Simulation summary

rucklidgeite (Bi₂PbTe₄), neutral V(Te) defect | r²SCAN+rVV10 | ΔM_tot per vacancy: 0.00 Bohr magnetons